DFT results

With r2SCAN+rVV10, we obtain for a surface Ni atom (bonded to 6 Al and 4 Ni, and to Se of the adsorbate; level with the adsorbate-free surface's top heavy atom) beside intact adsorbed H2Se on bare, unpassivated (110) NiAl (adsorption density 1.08 nm⁻²) (remark: at best metastable, as a reacted form is lower) a shortest bond length Ni-Al of 2.50 Å, a longest bond length Ni-Al of 2.54 Å, a shortest bond length Ni-Ni of 2.90 Å, a longest bond length Ni-Ni of 2.94 Å and a bond length Ni-Se (to the adsorbate) of 2.41 Å.